r²SCAN+rVV10 run on K4Ce3AgS8 [R-3m] finished: mean net atomic charge of K from Bader analysis = 0.80 e, mean net atomic charge of Ag from Bader analysis = 0.50 e, mean net atomic charge of Ce from Bader analysis = 1.96 e, mean net atomic charge of S from Bader analysis = -1.20 e
r2SCAN run on Sc₃Mg₃Pt₂Au [No. 189], 197Au Mössbauer spectrum finished: Au quadrupole splitting = 1.45 mm/s, electric field gradient Vzz at Au = 13.7 ×10²¹ V/m², EFG asymmetry (Au) = 0.00
r2SCAN run on LaNiIrSn₂ [No. 129] finished: electric field gradient Vzz at Ir = -3.61 ×10²¹ V/m², EFG asymmetry (Ir) = 0.00, magnitude of e²qQ/h at the Ir site = 71.2 MHz, highest-frequency Ir NQR line = 35.6 MHz
r²SCAN+SOC run on CrMnNi₁₄ [No. 123] finished: Cr orbital moment for magnetization along the c axis = -0.009 Bohr magnetons, Mn orbital moment for magnetization along the c axis = 0.012 Bohr magnetons, Cr orbital moment for magnetization along the a axis = -0.009 Bohr magnetons, Mn orbital moment for magnetization along the a axis = 0.014 Bohr magnetons
r²SCAN+rVV10 run on Cmcm Pd3S(001) on P42/nmc HfO2(100) finished: interface dipole potential = 1.52 eV
r²SCAN with HSE06 band edges run on ZrSi₂O₆ [No. 15], Zr-site Nb, Δμ at the growth limit of lowest defect ΔHf finished: defect formation energy at mid-gap = -0.46 eV
r2SCAN run on Hf₃FeRu₂ [No. 123] finished: mean spins by Hirshfeld partitioning (Fe) = 1.04 μB
r²SCAN with HSE06 band edges run on ZnInGaO₄ [No. 160], In-site B, Δμ at the growth limit of lowest defect ΔHf finished: defect formation energy at mid-gap = 2.96 eV
r2SCAN run on La2Nb2O5Se2 [I4/mmm] finished: Curie–Weiss θ = 387 K
r2SCAN run on CoIr₂Ge₄ [No. 12] finished: electric field gradient Vzz at Ir = 18.1 ×10²¹ V/m², EFG asymmetry (Ir) = 0.32
HSE06+SOC run on Sb2Se3 [P21/m], holes finished: peak thermoelectric power factor per relaxation time at 900 K for a thermopower magnitude of 100 μV/K or more = 19 ×10¹⁰ W/(m K² s)
r²SCAN+rVV10 run on AuI₅ [No. 15], 197Au Mössbauer spectrum finished: Au quadrupole splitting = 1.20 mm/s, electric field gradient Vzz at Au = 9.80 ×10²¹ V/m², EFG asymmetry (Au) = 0.99